DFT results

formula, space group, theory, calculated electronic band gap [eV]
inverse perovskite Sr₃GeO, #62, HSE06, 0.8
monoclinic bismuth scandate, -, r²SCAN+rVV10, 3.1
BaMnAsF, P4/nmm, HSE06, 1.9
monoclinic Mg₂Si₂AsP₃, #5, G0W0 with spin-orbit coupling, 2.3